DFT results

At the DFT (r2SCAN) level, a copper interstitial in Ti₉Mg₆N₁₆ (P2/m) shows a volume that one added Cu atom takes up of -1.2 Å³. According to r2SCAN+rVV10, a copper interstitial in Hf₂InLiS₆ (I4₁/amd) has a volume that one added Cu atom takes up of -3.1 Å³ and a change of the cell's net moment with one Cu atom added of 0.00 μB. According to r2SCAN+rVV10, a copper interstitial in TiHg₂Te₄ (I4̄) has a volume that one added Cu atom takes up of 13.7 Å³ and a change of the cell's net moment with one Cu atom added of 0.00 μB. According to r2SCAN+rVV10, a copper interstitial in Sn₂HfMg₂Se₈ (P4₃) has a volume that one added Cu atom takes up of 6.2 Å³ and a change of the cell's net moment with one Cu atom added of 0.00 μB. At the DFT (r2SCAN) level, a copper interstitial in CaTe₂O₇ (P3₁21) shows a volume that one added Cu atom takes up of 14.6 Å³ and a change of the cell's net moment with one Cu atom added of 0.51 μB. According to r2SCAN+rVV10, a copper interstitial in ordered In₂Se₂.₅S₀.₅ (I4̄m2) has a volume that one added Cu atom takes up of 2.0 Å³ and a change of the cell's net moment with one Cu atom added of 0.00 μB. According to DFT (r2SCAN), a copper interstitial in In₁₇Li₃N₁₈ (Pm) has a volume that one added Cu atom takes up of 11.3 Å³ and a change of the cell's net moment with one Cu atom added of 0.00 μB. At the DFT (r2SCAN) level, a copper interstitial in Cr₃Gd₂O₁₂ (Fddd) shows a volume that one added Cu atom takes up of -0.7 Å³ and a change of the cell's net moment with one Cu atom added of 0.00 μB. According to DFT (r2SCAN), interstitial Cu in Pb2GeO6 (Pbcn) has a volume that one added Cu atom takes up of 22.5 Å³ and a change of the cell's net moment with one Cu atom added of 0.87 μB. According to r2SCAN+rVV10, a copper interstitial in cinnabar-type HgTe has a volume that one added Cu atom takes up of -4.8 Å³ and a change of the cell's net moment with one Cu atom added of 0.00 μB. According to r2SCAN+U, a copper interstitial in ordered W₀.₅Mo₀.₅O₃ (P2₁/c) has a volume that one added Cu atom takes up of -8.2 Å³ and a change of the cell's net moment with one Cu atom added of 0.00 μB. At the r2SCAN+rVV10 level, a copper interstitial in SnCd₂Se₄ (I4̄) shows a volume that one added Cu atom takes up of 20.6 Å³ and a change of the cell's net moment with one Cu atom added of 0.00 μB. At the DFT (r2SCAN) level, a copper interstitial in Ti₃Mg₂Se₈ (P2₁3) shows a volume that one added Cu atom takes up of 0.1 Å³ and a change of the cell's net moment with one Cu atom added of 0.90 μB.